Simulation summary

Task: estimate the r²SCAN result for RuCuAl2 in P4/mmm.
Answer: plasma energy 5.79 eV, root-mean-square Fermi velocity 7.36 ×10⁵ m/s, resistivity–mean free path product (ρλ) 12.3 ×10⁻¹⁶ Ω m², lowest free-carrier plasma energy 5.05 eV, largest principal value of ωp 6.12 eV and ρλ product along the best axis 11.9 ×10⁻¹⁶ Ω m²

Task: estimate the r²SCAN result for Pd8SnGe2 in C2/m.
Answer: ε″ (interband, 3 eV) 9.8 and ε″ (interband, 5 eV) 6.5

Task: estimate the HSE06 result for Ca3Cr2Si3O12 in Ia-3d.
Answer: calculated smallest direct gap 5.36 eV

Task: estimate the r²SCAN result for La2ScAl3 in R-3m.
Answer: L* 81, color coordinate a* 2, CIE 1976 b* coordinate -1 and C* value in CIELAB color space 2